First-principles data

Within PBE, orthorhombic U₂BaTe₄ (space group No. 63) is found to have a density of 7.31 g/cm³, an energy above competing phases of 46 meV/atom, a cohesive energy of 4.37 eV/atom and a states at Fermi level of 1.39 per eV per atom.

rhombohedral AlSbO₃ (space group No. 148) was studied in r2SCAN, where its electronic permittivity equals 3.66.

orthorhombic TlOCN (space group No. 46) was studied in PBE, where its density equals 5.26 g/cm³, its energy above competing phases equals 97 meV/atom and its cohesive energy equals 5.05 eV/atom.

Within r2SCAN+rVV10, cubic EuCaCs₂Cl₆ (space group No. 225) is found to have an energy of formation of -2.66 eV/atom.